Computed values

Electrons in Al2O3 (space group Pna21) was studied in HSE06 with spin–orbit coupling, where its Seebeck coefficient at 600 K and a carrier concentration of 1e+18 cm⁻³ equals -460 μV K⁻¹, its Seebeck coefficient at 600 K and a carrier concentration of 1e+19 cm⁻³ equals -266 μV K⁻¹ and its Seebeck coefficient at 600 K and a carrier concentration of 1e+20 cm⁻³ equals -101 μV K⁻¹. N-type carriers in Ag4SiO4 (silver orthosilicate) (space group P42/n) was studied in HSE06 with spin–orbit coupling, where its Seebeck coefficient at 600 K and a carrier concentration of 1e+18 cm⁻³ equals -553 μV K⁻¹, its Seebeck coefficient at 600 K and a carrier concentration of 1e+19 cm⁻³ equals -356 μV K⁻¹, its Seebeck coefficient at 600 K and a carrier concentration of 1e+20 cm⁻³ equals -171 μV K⁻¹ and its Seebeck coefficient at 600 K and a carrier concentration of 1e+21 cm⁻³ equals -50 μV K⁻¹. Within HSE06 with spin–orbit coupling, n-type carriers in Sr4(CN2)N2 (space group Pnma) is found to have a Seebeck coefficient at 600 K and a carrier concentration of 1e+18 cm⁻³ of -484 μV K⁻¹, a Seebeck coefficient at 600 K and a carrier concentration of 1e+19 cm⁻³ of -289 μV K⁻¹ and a Seebeck coefficient at 600 K and a carrier concentration of 1e+20 cm⁻³ of -117 μV K⁻¹. N-type carriers in BeGeSb2 (space group I-42d) was studied in HSE06 with spin–orbit coupling, where its Seebeck coefficient at 600 K and a carrier concentration of 1e+18 cm⁻³ equals -234 μV K⁻¹, its Seebeck coefficient at 600 K and a carrier concentration of 1e+19 cm⁻³ equals -296 μV K⁻¹, its Seebeck coefficient at 600 K and a carrier concentration of 1e+20 cm⁻³ equals -135 μV K⁻¹ and its Seebeck coefficient at 600 K and a carrier concentration of 1e+21 cm⁻³ equals -70 μV K⁻¹.